Computed values

## Mg2 Ni1 Pd1 [P4/mmm]
r2SCAN results
bare plasma frequency ωpl: 6.29 eV
Fermi velocity vF (rms): 8.44 ×10⁵ m/s
electrical resistivity times electron MFP: 11.3 ×10⁻¹⁶ Ω m²
ħω_p,min: 6.21 eV
largest intraband plasma frequency: 6.33 eV
product of bulk resistivity and mean free path (ρ0λ) along the optimal axis: 11.0 ×10⁻¹⁶ Ω m²

## NiSn2 [Cmce]
r2SCAN results
bare plasma frequency ωpl: 5.01 eV
Fermi velocity vF (rms): 7.05 ×10⁵ m/s
electrical resistivity times electron MFP: 14.8 ×10⁻¹⁶ Ω m²
ħω_p,min: 3.84 eV
largest intraband plasma frequency: 5.59 eV
product of bulk resistivity and mean free path (ρ0λ) along the optimal axis: 12.7 ×10⁻¹⁶ Ω m²

## La6SbP2S3 [C2/m]
r2SCAN+rVV10 results
bare plasma frequency ωpl: 3.44 eV
Fermi velocity vF (rms): 5.80 ×10⁵ m/s
electrical resistivity times electron MFP: 25.3 ×10⁻¹⁶ Ω m²
ħω_p,min: 3.11 eV
largest intraband plasma frequency: 3.81 eV
product of bulk resistivity and mean free path (ρ0λ) along the optimal axis: 21.6 ×10⁻¹⁶ Ω m²

## Ag6 Mg1 Sc2 [C2/m]
r2SCAN results
bare plasma frequency ωpl: 3.92 eV
Fermi velocity vF (rms): 4.73 ×10⁵ m/s
electrical resistivity times electron MFP: 16.8 ×10⁻¹⁶ Ω m²
ħω_p,min: 3.42 eV
largest intraband plasma frequency: 4.55 eV
product of bulk resistivity and mean free path (ρ0λ) along the optimal axis: 12.7 ×10⁻¹⁶ Ω m²

## Ru1 Tc1 [P-6m2]
r2SCAN results
bare plasma frequency ωpl: 8.09 eV
Fermi velocity vF (rms): 6.48 ×10⁵ m/s
electrical resistivity times electron MFP: 5.05 ×10⁻¹⁶ Ω m²
ħω_p,min: 7.89 eV
largest intraband plasma frequency: 8.47 eV
product of bulk resistivity and mean free path (ρ0λ) along the optimal axis: 4.48 ×10⁻¹⁶ Ω m²

## Al4 Au1 La2 Zn3 [P-4m2]
r2SCAN results
bare plasma frequency ωpl: 4.59 eV
Fermi velocity vF (rms): 7.05 ×10⁵ m/s
electrical resistivity times electron MFP: 16.8 ×10⁻¹⁶ Ω m²
ħω_p,min: 4.10 eV
largest intraband plasma frequency: 4.82 eV
product of bulk resistivity and mean free path (ρ0λ) along the optimal axis: 15.4 ×10⁻¹⁶ Ω m²

## In5 Lu1 Rh1 [P4/mmm]
r2SCAN results
bare plasma frequency ωpl: 5.02 eV
Fermi velocity vF (rms): 8.27 ×10⁵ m/s
electrical resistivity times electron MFP: 17.0 ×10⁻¹⁶ Ω m²
ħω_p,min: 4.15 eV
largest intraband plasma frequency: 5.40 eV
product of bulk resistivity and mean free path (ρ0λ) along the optimal axis: 15.1 ×10⁻¹⁶ Ω m²

## Sr2PdPtAl4 [Amm2]
r2SCAN results
bare plasma frequency ωpl: 4.20 eV
Fermi velocity vF (rms): 5.75 ×10⁵ m/s
electrical resistivity times electron MFP: 17.2 ×10⁻¹⁶ Ω m²
ħω_p,min: 3.46 eV
largest intraband plasma frequency: 4.63 eV
product of bulk resistivity and mean free path (ρ0λ) along the optimal axis: 14.8 ×10⁻¹⁶ Ω m²

## La4 Sr1 Zn5 [P4/mmm]
r2SCAN results
bare plasma frequency ωpl: 3.54 eV
Fermi velocity vF (rms): 4.10 ×10⁵ m/s
electrical resistivity times electron MFP: 18.6 ×10⁻¹⁶ Ω m²
ħω_p,min: 2.94 eV
largest intraband plasma frequency: 3.81 eV
product of bulk resistivity and mean free path (ρ0λ) along the optimal axis: 15.9 ×10⁻¹⁶ Ω m²

## Au5 K3 Tl1 [Imma]
r2SCAN results
bare plasma frequency ωpl: 2.53 eV
Fermi velocity vF (rms): 4.57 ×10⁵ m/s
electrical resistivity times electron MFP: 39.9 ×10⁻¹⁶ Ω m²
ħω_p,min: 2.00 eV
largest intraband plasma frequency: 3.13 eV
product of bulk resistivity and mean free path (ρ0λ) along the optimal axis: 29.5 ×10⁻¹⁶ Ω m²

## La2MgAu4Zn3 [P-4m2]
r2SCAN results
bare plasma frequency ωpl: 4.71 eV
Fermi velocity vF (rms): 5.23 ×10⁵ m/s
electrical resistivity times electron MFP: 12.3 ×10⁻¹⁶ Ω m²
ħω_p,min: 3.79 eV
largest intraband plasma frequency: 5.11 eV
product of bulk resistivity and mean free path (ρ0λ) along the optimal axis: 10.3 ×10⁻¹⁶ Ω m²

## Nb1 Si1 Y1 [P4/nmm]
r2SCAN results
bare plasma frequency ωpl: 3.59 eV
Fermi velocity vF (rms): 5.41 ×10⁵ m/s
electrical resistivity times electron MFP: 22.4 ×10⁻¹⁶ Ω m²
ħω_p,min: 2.32 eV
largest intraband plasma frequency: 4.08 eV
product of bulk resistivity and mean free path (ρ0λ) along the optimal axis: 17.9 ×10⁻¹⁶ Ω m²

## Bi1 Hf1 Ti2 [P4/mmm]
r2SCAN results
bare plasma frequency ωpl: 2.46 eV
Fermi velocity vF (rms): 2.44 ×10⁵ m/s
electrical resistivity times electron MFP: 20.8 ×10⁻¹⁶ Ω m²
ħω_p,min: 2.36 eV
largest intraband plasma frequency: 2.65 eV
product of bulk resistivity and mean free path (ρ0λ) along the optimal axis: 18.4 ×10⁻¹⁶ Ω m²

## Au1 In1 Y2 [P4/mmm]
r2SCAN results
bare plasma frequency ωpl: 4.34 eV
Fermi velocity vF (rms): 5.40 ×10⁵ m/s
electrical resistivity times electron MFP: 15.7 ×10⁻¹⁶ Ω m²
ħω_p,min: 4.26 eV
largest intraband plasma frequency: 4.49 eV
product of bulk resistivity and mean free path (ρ0λ) along the optimal axis: 13.8 ×10⁻¹⁶ Ω m²

## Zr6RuGe2 [P-62m]
r2SCAN results
bare plasma frequency ωpl: 3.10 eV
Fermi velocity vF (rms): 2.51 ×10⁵ m/s
electrical resistivity times electron MFP: 14.0 ×10⁻¹⁶ Ω m²
ħω_p,min: 2.62 eV
largest intraband plasma frequency: 3.89 eV
product of bulk resistivity and mean free path (ρ0λ) along the optimal axis: 9.42 ×10⁻¹⁶ Ω m²

## Fe7 Mn1 [Im-3m]
r2SCAN results
bare plasma frequency ωpl: 5.71 eV
Fermi velocity vF (rms): 5.11 ×10⁵ m/s
electrical resistivity times electron MFP: 9.38 ×10⁻¹⁶ Ω m²
charge-current spin polarization Pj: 48 %

## Al1 Ga1 Sr1 Zn2 [Imm2]
r2SCAN results
bare plasma frequency ωpl: 5.68 eV
Fermi velocity vF (rms): 9.05 ×10⁵ m/s
electrical resistivity times electron MFP: 14.0 ×10⁻¹⁶ Ω m²
ħω_p,min: 5.60 eV
largest intraband plasma frequency: 5.83 eV
product of bulk resistivity and mean free path (ρ0λ) along the optimal axis: 13.8 ×10⁻¹⁶ Ω m²

## Cu1 La1 Mg4 [P-62m]
r2SCAN results
bare plasma frequency ωpl: 3.17 eV
Fermi velocity vF (rms): 3.78 ×10⁵ m/s
electrical resistivity times electron MFP: 19.8 ×10⁻¹⁶ Ω m²
ħω_p,min: 2.21 eV
largest intraband plasma frequency: 4.52 eV
product of bulk resistivity and mean free path (ρ0λ) along the optimal axis: 9.95 ×10⁻¹⁶ Ω m²

## Bi2 Ir1 Ti6 [P-62m]
r2SCAN results
bare plasma frequency ωpl: 1.50 eV
Fermi velocity vF (rms): 2.22 ×10⁵ m/s
electrical resistivity times electron MFP: 53.2 ×10⁻¹⁶ Ω m²
ħω_p,min: 1.23 eV
largest intraband plasma frequency: 1.92 eV
product of bulk resistivity and mean free path (ρ0λ) along the optimal axis: 34.4 ×10⁻¹⁶ Ω m²

## Br6 Pd1 Rb2 Sn1 [Fm-3m]
r2SCAN+rVV10 results
bare plasma frequency ωpl: 1.30 eV
Fermi velocity vF (rms): 3.01 ×10⁵ m/s
electrical resistivity times electron MFP: 105 ×10⁻¹⁶ Ω m²

## La5Mg8Sn8 [C2/m]
r2SCAN results
bare plasma frequency ωpl: 1.38 eV
Fermi velocity vF (rms): 2.52 ×10⁵ m/s
electrical resistivity times electron MFP: 72.2 ×10⁻¹⁶ Ω m²
ħω_p,min: 1.05 eV
largest intraband plasma frequency: 1.78 eV
product of bulk resistivity and mean free path (ρ0λ) along the optimal axis: 47.4 ×10⁻¹⁶ Ω m²

## Au1 Cr4 S8 [F-43m]
r2SCAN results
bare plasma frequency ωpl: 2.07 eV
Fermi velocity vF (rms): 2.60 ×10⁵ m/s
electrical resistivity times electron MFP: 35.0 ×10⁻¹⁶ Ω m²
charge-current spin polarization Pj: 11 %

## In1 Mg2 Sn2 Sr1 [P-3m1]
r2SCAN results
bare plasma frequency ωpl: 4.24 eV
Fermi velocity vF (rms): 7.02 ×10⁵ m/s
electrical resistivity times electron MFP: 20.6 ×10⁻¹⁶ Ω m²
ħω_p,min: 2.56 eV
largest intraband plasma frequency: 4.87 eV
product of bulk resistivity and mean free path (ρ0λ) along the optimal axis: 16.1 ×10⁻¹⁶ Ω m²

## YRuIn4 [Pmma]
r2SCAN results
bare plasma frequency ωpl: 3.38 eV
Fermi velocity vF (rms): 5.68 ×10⁵ m/s
electrical resistivity times electron MFP: 25.6 ×10⁻¹⁶ Ω m²
ħω_p,min: 3.02 eV
largest intraband plasma frequency: 3.69 eV
product of bulk resistivity and mean free path (ρ0λ) along the optimal axis: 21.3 ×10⁻¹⁶ Ω m²

## Ba2AlBiAs [P21/m]
r2SCAN+rVV10 results
bare plasma frequency ωpl: 2.61 eV
Fermi velocity vF (rms): 5.01 ×10⁵ m/s
electrical resistivity times electron MFP: 38.8 ×10⁻¹⁶ Ω m²
ħω_p,min: 0.83 eV
largest intraband plasma frequency: 4.27 eV
product of bulk resistivity and mean free path (ρ0λ) along the optimal axis: 15.0 ×10⁻¹⁶ Ω m²

## Cu1 Ni2 Zn3 [P4/mmm]
r2SCAN results
bare plasma frequency ωpl: 6.51 eV
Fermi velocity vF (rms): 7.54 ×10⁵ m/s
electrical resistivity times electron MFP: 9.43 ×10⁻¹⁶ Ω m²
ħω_p,min: 5.99 eV
largest intraband plasma frequency: 7.44 eV
product of bulk resistivity and mean free path (ρ0λ) along the optimal axis: 8.31 ×10⁻¹⁶ Ω m²

## Se3 Te1 Y4 [Pm-3m]
r2SCAN+rVV10 results
bare plasma frequency ωpl: 5.97 eV
Fermi velocity vF (rms): 8.16 ×10⁵ m/s
electrical resistivity times electron MFP: 11.7 ×10⁻¹⁶ Ω m²

## Ti3Mn4Al [P4/mmm]
r2SCAN results
bare plasma frequency ωpl: 3.75 eV
Fermi velocity vF (rms): 3.04 ×10⁵ m/s
electrical resistivity times electron MFP: 11.6 ×10⁻¹⁶ Ω m²
ħω_p,min: 0.80 eV
largest intraband plasma frequency: 4.56 eV
product of bulk resistivity and mean free path (ρ0λ) along the optimal axis: 7.95 ×10⁻¹⁶ Ω m²

## Au6 In2 Pd1 [C2/m]
r2SCAN results
bare plasma frequency ωpl: 6.83 eV
Fermi velocity vF (rms): 10.8 ×10⁵ m/s
electrical resistivity times electron MFP: 11.8 ×10⁻¹⁶ Ω m²
ħω_p,min: 6.17 eV
largest intraband plasma frequency: 7.42 eV
product of bulk resistivity and mean free path (ρ0λ) along the optimal axis: 9.95 ×10⁻¹⁶ Ω m²

## Au4 Ba1 In2 Mg1 [R-3m]
r2SCAN results
bare plasma frequency ωpl: 5.43 eV
Fermi velocity vF (rms): 7.99 ×10⁵ m/s
electrical resistivity times electron MFP: 14.6 ×10⁻¹⁶ Ω m²
ħω_p,min: 2.70 eV
largest intraband plasma frequency: 6.37 eV
product of bulk resistivity and mean free path (ρ0λ) along the optimal axis: 11.1 ×10⁻¹⁶ Ω m²

## Ca6 In1 Zn1 [I4/mmm]
r2SCAN results
bare plasma frequency ωpl: 3.33 eV
Fermi velocity vF (rms): 4.71 ×10⁵ m/s
electrical resistivity times electron MFP: 22.8 ×10⁻¹⁶ Ω m²
ħω_p,min: 2.84 eV
largest intraband plasma frequency: 4.14 eV
product of bulk resistivity and mean free path (ρ0λ) along the optimal axis: 15.7 ×10⁻¹⁶ Ω m²

## Cu1 Nb1 Pd6 [P4/mmm]
r2SCAN results
bare plasma frequency ωpl: 3.91 eV
Fermi velocity vF (rms): 3.55 ×10⁵ m/s
electrical resistivity times electron MFP: 13.1 ×10⁻¹⁶ Ω m²
ħω_p,min: 3.84 eV
largest intraband plasma frequency: 4.05 eV
product of bulk resistivity and mean free path (ρ0λ) along the optimal axis: 11.0 ×10⁻¹⁶ Ω m²